DFT results

- B3As2Sb(11-20) surface in P3m1, no. 156, 7.0 Å thin film: r²SCAN electron affinity 4.6 eV
- GeSi3(001) surface in C2/m, no. 12, 6.7 Å thick hydrogen-passivated film: GGA-PBE electron affinity 3.5 eV
- Ti2N2O(010) surface in Cmc21, no. 36, 6.1 Å thin film: GGA-PBE electron affinity 2.8 eV
- cubic AlSb(110) surface, 8.7 Å thin film: HSE06 (remark: doubtful: the step to a band edge, which was taken from another method's bands, may not hold here) electron affinity 3.9 eV; vs experiment: electron affinity 3.6 eV (single crystal, (110) face, 300 K)
- BN in P-6m2, sheet, 4 layers: optB88-vdW (remark: doubtful) electron affinity 1.6 eV; vs experiment: BN (cubic, F-43m): electron affinity -0.3 eV
- Ge2S3Se, two-dimensional crystal: GGA-PBEsol (remark: doubtful) electron affinity 5.7 eV
- TiSSe in P63mc, sheet, 1 layer: GGA-PBEsol electron affinity 5.8 eV
- HfO2 in P42/nmc, (100) surface, 8.8 Å film: LDA electron affinity 2.1 eV; vs experiment: HfO2 (phase not stated): electron affinity 2.7 eV
- GaSb, (110) thin film, ca. 11 Å thick, outermost antimony exchanged for arsenic: PBE+D3(BJ) electron affinity 4.3 eV
- SnMgCS(11-20) surface in R3m, no. 160, 3.8 Å thin film: GGA-PBEsol electron affinity 4.4 eV
- phenacite-type Ge3N4(0001) surface, 6.2 Å thin film: HSE06@PBE electron affinity 4.8 eV
- α-Ga2O3(0001) surface, 13.5 Å thin film: rev-vdW-DF2 electron affinity 4.4 eV; vs experiment: Ga2O3 (C2/m): electron affinity 4 eV
- R8 Si(10-10) surface in R-3, no. 148, 3.4 Å thick hydrogen-passivated film: GGA-PBE electron affinity 2.8 eV
- SiGeN2O in P21, (100) surface, 4.8 Å film: GGA-PBE electron affinity 4.3 eV
- AlGaAsSb(11-20) surface in P3m1, no. 156, 6.3 Å thin film: HSE06 electron affinity 4.4 eV
- Pb3SSeTe(010) surface in Imm2, no. 44, 6.3 Å thin film: HSE06@PBE electron affinity 3.0 eV
- SnCdO3, (0001) thin film, around 15 Å in thickness, indices relative to the ordered structure's axes: HSE06@PBE electron affinity 4.4 eV
- SnPb4Se4Te(11-20) surface in R3m, no. 160, 4.3 Å thin film: WC electron affinity 3.3 eV
- KO3Br(11-20) surface in R3m, no. 160, 11.8 Å thin film: PBEsol+D3 electron affinity 2.4 eV
- Al2GeSiO7(010) surface in Cm, no. 8, 3.9 Å thin film: GGA-PBEsol electron affinity 4.5 eV
- MgGeN2(11-20) surface in P3m1, no. 156, 9.6 Å thin film: HSE06 electron affinity 3.6 eV
- AlInCu2O4(10-10) surface in P-3m1, no. 164, 5.3 Å thin film: r²SCAN electron affinity 4.1 eV
- rutile GeO2(100) surface, 4.5 Å thin film: r²SCAN electron affinity 6.1 eV
- ZnTe, (10-10) thin film, ca. 11 Å thick, outermost tellurium exchanged for sulfur: GGA-PBEsol electron affinity 4.1 eV
- LuCuNI in P3m1, (11-20) surface, 7.4 Å film: PBE+D3(BJ) electron affinity 2.4 eV
- Sr2PbO4-type SnCd2O4(010) surface, 14.9 Å thin film: PBE+D3 electron affinity 5.3 eV
- Hf2Se3S, two-dimensional crystal: r2SCAN+rVV10 electron affinity 5.0 eV
- vacancy-ordered double perovskite SnRb2Cl6(111) surface, 11.7 Å thin film: GGA-PBEsol electron affinity 4.2 eV
- zinc-blende HgSe(110) surface, 4.4 Å thin film: TPSS electron affinity 4.2 eV
- Bi2PCl2I in Pmn21, no. 31, two-dimensional crystal, 2 layers thick: LDA electron affinity 4.4 eV
- SnTlRbF6(11-20) surface in P3m1, no. 156, 12.4 Å thin film: r²SCAN electron affinity 2.5 eV
- Bi2SeTe2 in R3m, no. 160, two-dimensional crystal, 1 monolayer: PBE+D3(BJ) (remark: doubtful) electron affinity 4.7 eV